{"formula": "Th4Ni2C5", "sg": "Pmmm", "case": "(1 1 0) surface, NSP calculation", "xc": "r²SCAN", "surface energy γ [J m-2]": 1.1}
{"formula": "Cu2CdO4", "sg": "I41/a", "case": "(110) surface", "xc": "r2SCAN+U", "surface energy γ [J m-2]": 1.3}
{"formula": "Mo3Mn3B8", "sg": "Pmm2", "case": "(112) surface", "xc": "r²SCAN", "surface energy γ [J m-2]": 2.0}
{"formula": "AgInGeS4", "sg": "I-4", "case": "(112) surface", "xc": "r2SCAN+rVV10", "surface energy γ [J m-2]": 0.6}
{"formula": "Cs2In7Sb", "sg": "P-4m2", "case": "(111) surface", "xc": "r2SCAN+rVV10", "surface energy γ [J m-2]": 0.6}
{"formula": "W5N6", "sg": "P63/mcm", "case": "(11-23) surface", "xc": "r²SCAN", "surface energy γ [J m-2]": 2.7}
{"formula": "SrV2O5", "sg": "Pmmn", "case": "(1 0 1) surface", "xc": "r²SCAN", "surface energy γ [J m-2]": 0.8}
{"formula": "Sr3AlP3", "sg": "Cmce", "case": "(001) surface", "xc": "r2SCAN+rVV10", "surface energy γ [J m-2]": 0.6}